First-principles data

According to r2SCAN meta-GGA, an O atom (bonded to 2 Ga and 1 Zn at 1.87 to 1.93 Å) in a-InGaZnO₄ at a low density of 5.53 g/cm³ (undefected host, quenched structure no. 7) (remark: such values missed their lab check; a learned potential made the glass) has a NQCC C_Q for ¹⁷O of 4.84 MHz and a quadrupole asymmetry parameter η of 0.89.